Within mBEEF, mercury at the gallium position (site 1 of 2) in monoclinic SrGa₄O₇ in C2/c (1 out of 8) (remark: doubtful: it includes the strain energy of another functional's geometry) is found to have a substitution energy of 6.15 eV.
Within BEEF-vdW, Al substituting for Ge (site 4 of 4) in ZrMn6GaGe5 in P-6m2 (1 in 15) (remark: doubtful: it includes the strain energy of another functional's geometry) is found to have a substitution energy of 0.05 eV.
Within DFT (LDA), tin at the aluminum position in rhombohedral Sc₃Zn₈Al in R3m (1 out of 4) (remark: doubtful: it includes the strain energy of another functional's geometry) is found to have a substitution energy of 0.19 eV.
Magnesium at the cadmium position (site 5 of 6) in monoclinic Cd₆SSe₂Te₃ in Cm (1 out of 18) was studied in hybrid DFT (HSE06) (remark: doubtful: it includes the strain energy of another functional's geometry), where its substitution energy equals -1.30 eV.
Within DFT-PBEsol, mercury at the indium position (next to 1 As and 5 Sb) in monoclinic In₇As₃Sb₄ in C2/m (1 out of 21) is found to have a substitution energy of 0.28 eV.
Al substituting for Rh in CaRhN in P42/mmc (1 in 8) was studied in DFT-PBEsol, where its substitution energy equals -0.51 eV.
Within optB88-vdW, rubidium at the strontium position in orthorhombic SrCuO₂ (1 out of 8) (remark: doubtful: it includes the strain energy of another functional's geometry) is found to have a substitution energy of 3.27 eV.
Within r2SCAN+SOC, gallium at the indium position in orthorhombic Ti₂In in Cmcm (1 out of 12) (remark: doubtful: it includes the strain energy of another functional's geometry) is found to have a substitution energy of -0.40 eV.